First-principles data

K6NbSbSe8 (R3) by r2SCAN → volume 32.6 Å³/atom
MgSi2O4 (Imma) by LDA → electron effective mass 0.57 m_e